{"formula": "h-boron nitride", "case": "B-B pair (B_{N}–B_{N}), at the measured lattice, charge -1, spin 1/2, about Cs symmetry, nucleus: B with 4 B at 1.56 to 1.82 Å, part of the defect and with the most spin, mean of 2 alike", "xc": "DFT-HSE06", "¹¹B quadrupolar coupling constant CQ [MHz]": -2.64, "asymmetry parameter η": 0.71, "spin density integrated over the atom's Voronoi cell [electrons]": 0.189, "s-projected spin magnetization within the atom's PAW sphere [electrons]": 0.003, "Np↑ − Np↓ in the atom's PAW sphere [electrons]": 0.096}